## monoclinic BeGeAsP(130) surface in Cc
r2SCAN+rVV10 results
surface energy per unit area: 1.24 J/m2

## rhombohedral ZnHgTeS(01-18) surface in R3m
r²SCAN results
surface energy per unit area: 0.05 J/m2

## YAgIn2 in Cmcm, (010) surface
r²SCAN results
surface energy per unit area: 0.75 J/m2

## tetragonal ordered In<sub>0.5</sub>Al<sub>0.5</sub>Sb(110) surface in I-42d
r²SCAN results
surface energy per unit area: 0.53 J/m2

## monoclinic ordered GeTe<sub>0.5</sub>S<sub>0.5</sub>(101) surface in P2<sub>1</sub>/m
r2SCAN+rVV10 results
surface energy per unit area: 0.34 J/m2

## tetragonal PtNdGe(112) surface in I4<sub>1</sub>md
r²SCAN results
surface energy per unit area: 1.09 J/m2

## rhombohedral magnesium orthotellurate(11-20) surface in R-3
r²SCAN results
surface energy per unit area: 1.32 J/m2

## tetragonal SnCdAg<sub>2</sub>Te<sub>4</sub>(211) surface in I-42m
r2SCAN+rVV10 results
surface energy per unit area: 0.43 J/m2